Task: estimate the r²SCAN result for an O atom (bonded to 3 In and 1 Ga; to 2 In and 1 Ga without the defect; 3.71 Å from the defect) at an O vacancy holding two H (charge 0; as one H on metal and a hydroxyl; the missing O was bonded to 3 In; nearest metals In at 2.0 Å, In at 2.1 Å, In at 2.3 Å, Zn at 3.0 Å and Zn at 3.2 Å) in amorphous InGaZnO4 (remark: not checked against measurements; a learned potential made the glass; it may ionize in a larger cell; includes a lasting rearrangement of the glass; with the core hole its sign may differ).
Answer: initial-state ΔBE(O 1s) vs. the O mean in the defect-free film 0.35 eV and ΔE_B(O 1s, initial state) with respect to the same site in the defect-free cell 0.34 eV